[r2SCAN+D3(BJ)] SnS2 in Imma (remark: doubtful: it includes the strain energy of another functional's geometry): formation enthalpy = -0.42 eV atom⁻¹; vs expt.: SnS2 (berndtite, P-3m1): formation enthalpy = -40 kcal/mol
[r2SCAN+SOC] CSi11 in P3m1: formation enthalpy = 0.16 eV atom⁻¹
[PBEsol+D3(BJ)] SnZnO2 in P4mm (remark: doubtful: it includes the strain energy of another functional's geometry): formation enthalpy = -1.15 eV atom⁻¹
[DFT-PBE] YInAlN3 in P3m1: formation enthalpy = -0.70 eV atom⁻¹
[optB88-vdW] BaSr2Sn3O9 in P4/mmm: formation enthalpy = -2.52 eV atom⁻¹
[SevenNet-l3i5 (machine-learned potential)] Ni2PdCuSn4 in P2/m: formation enthalpy = -0.26 eV atom⁻¹
[PBE+U] MgCo3Cr8O16 in P-4m2: formation enthalpy = -2.26 eV atom⁻¹
[PET-MAD-S 1.6 (machine-learned potential)] Ca2BiCl in P3m1: formation enthalpy = -1.58 eV atom⁻¹
[MACE-MPA-0 (machine-learned potential)] ordered Cd0.75Zn0.25S in Cm: formation enthalpy = -0.68 eV atom⁻¹
[DFT-PBEsol] Pb3S2Se in P-3m1: formation enthalpy = -0.55 eV atom⁻¹
[DFT (LDA)] Y3Sc2Ga3N8 in Cm (remark: doubtful: it includes the strain energy of another functional's geometry): formation enthalpy = -1.40 eV atom⁻¹
[DFT-PBEsol] Cd4SnSiO8 in F-43m: formation enthalpy = -1.47 eV atom⁻¹
[BLYP] Se2MoO9 in P-3m1: formation enthalpy = -0.32 eV atom⁻¹
[DFT-PBE] TiSnS4 in P-3m1 (remark: doubtful: it includes the strain energy of another functional's geometry): formation enthalpy = -0.80 eV atom⁻¹
[DFT-PBE] Fe3Si in Pm-3m: formation enthalpy = -0.25 eV atom⁻¹; vs expt.: Fe3Si (Fm-3m): formation enthalpy = -94.1 kJ/mol (298 K)
[DFT-r2SCAN] RuPt3GeSi3 in Pm (remark: doubtful: it includes the strain energy of another functional's geometry): formation enthalpy = -0.65 eV atom⁻¹